First-principles data

IrCu4Ag4 in I4/mmm was studied in PET-OMat-S (machine-learned potential), where its bulk modulus B_0 equals 129 GPa.
Ta2PdSb3 in P-4m2 (on the lattice of Hf2PdSb3) was studied in PBEsol, where its bulk modulus B_0 equals 100 GPa.
Within PBEsol, RbNaBa2P2 in P-4m2 is found to have a bulk modulus B_0 of 27 GPa.
Within PBEsol, Ca2Ir4CdSi3 in P-4m2 is found to have a bulk modulus B_0 of 156 GPa.
Within r2SCAN, NbIr3 in P63/mmc is found to have a bulk modulus B_0 of 338 GPa.
HfTiNbPb in P4mm was studied in r2SCAN, where its bulk modulus B_0 equals 120 GPa.
Within BEEF-vdW, vacancy-ordered double perovskite rubidium hexabromopalladate is found to have a bulk modulus B_0 of 11 GPa.
BeCd6Te7 in R3 was studied in PBEsol, where its bulk modulus B_0 equals 44 GPa.
In experiments on Bi (I, R-3m), the bulk modulus is 31.5 GPa. Within PBEsol, simple cubic bismuth in Pm-3m is found to have a bulk modulus B_0 of 54 GPa.
HfCo2Ni2Al3 in P-4m2 was studied in MACE-MPA-0 (machine-learned potential), where its bulk modulus B_0 equals 172 GPa.
Within PET-OMat-S (machine-learned potential), ScNiO3 in Pnma is found to have a bulk modulus B_0 of 166 GPa.
K2ZnCoH6 in P-3m1 was studied in PBEsol, where its bulk modulus B_0 equals 29 GPa.